Calculations on an yttrium-on-calcium substitution (Y$_{Ca}$) in CaHF [F-43m] (1 out of 8) with DFT-PBEsol yield a lattice parameter a of 5.397 Å, an average nearest-neighbor distance at the 8-coordinate dopant site of 2.302 Å and a volumetric strain based on volume per atom of -0.061 %.
Calculations on a phosphorus-on-tin substitution (P$_{Sn}$) in ordered Sn$_{0.75}$Si$_{0.25}$C [P-43m] (1 out of 12) with DFT-PBE (remark: doubtful) yield a ΔE$_{sub}$ of 0.35 eV.
Calculations on TiNbCN(11-20) surface [R3m] (7.6-Å-thick slab) with DFT-PBEsol (remark: doubtful) yield a D(E) averaged from about 0.2 eV below to about 0.2 eV above E$_F$ of 0.439 states/eV per atom.
Calculations on FePTe$_3$ [R-3] with rev-vdW-DF2 yield a lattice parameter a of 6.844 Å, a cell length c of 17.14 Å, a density of 6.730 g cm⁻³, a mean nearest-neighbour distance of 2.477 Å and an average spacing between neighboring layers of 5.713 Å.
Calculations on MoSiC$_2$(11-20) surface [P3m1] (7.8-Å-thick slab) with vdW-DF (remark: doubtful: it includes the strain energy of another functional's geometry) yield a surface energy σ of 1.96 J m-2.
With DFT-PBE, we obtain for a selenium-on-bromine substitution (Se$_{Br}$) in K$_2$PdBr$_4$ [P4/mmm] (1 out of 16) a lattice parameter a of 7.581 Å, a cell length c of 4.390 Å, a mean shortest interatomic distance from the doping site of 2.366 Å and a volumetric strain based on volume per atom of 0.143 %.
With DFT-r2SCAN, we obtain for ScMn$_2$AlC [P4/mmm] a D(E) averaged from about 0.4 eV below to about 0.4 eV above E$_F$ of 0.450 states/eV per atom, a spin polarisation of the electronic states near the Fermi level of 5.66 % and a maximum site-projected spin moment of 3.736 Bohr magnetons.
With rev-vdW-DF2, we obtain for a chromium-on-molybdenum substitution (Cr$_{Mo}$) (site 3 of 3) in Mo$_3$VS$_7$Se [P3m1] (11.1% Cr substitution) a lattice parameter a of 3.174 Å, a cell length c of 24.50 Å, an average nearest-neighbor distance at the 6-coordinate dopant site of 2.329 Å and a volumetric strain based on volume per atom of -0.876 %.
With DFT (LDA), we obtain for a phosphorus-on-silicon substitution (P$_{Si}$) (next to 4 C) in GeSi$_3$C$_3$Sn [Cm] (8.33% P substitution) a D(E) averaged from about 0.4 eV below to about 0.4 eV above E$_F$ of 0.139 states/eV per atom.
With rev-vdW-DF2, we obtain for W$_2$MoS$_5$Se [Cm] (remark: doubtful) an electron effective mass of 0.60 m_e.
Calculations on Hf$_2$ZrSnTi$_4$O$_{16}$ [C2] with DFT-PBE yield a cell volume per atom of 11.0 Å3/atom.
Calculations on Pb substituting for In in a sheet of InGaSe2 (1 in 9) with DFT-PBEsol (remark: doubtful) yield a work function Φ of 4.59 eV.
Calculations on the (100) surface of TiNiSi [P4/nmm] (9.0 Å film) with DFT (LDA) (remark: doubtful: it includes the strain energy of another functional's geometry) yield a surface energy σ of 2.94 J m-2.
With DFT-PBE, we obtain for TiTaO4 [Pmma] (remark: doubtful: it includes the strain energy of another functional's geometry) a formation energy per atom of -2.82 eV atom⁻¹.
With PBE+D3(BJ), we obtain for Li$_3$Al$_2$(0001) surface [R-3m] (4.7-Å-thick slab) a D(E) averaged from about 0.2 eV below to about 0.2 eV above E$_F$ of 0.576 states/eV per atom.
With HSE06@PBE, we obtain for ordered CaSe$_{0.5}$Te$_{0.5}$(11-20) surface [R3m] (9.5-Å-thick slab) a computed electronic band gap of 3.20 eV.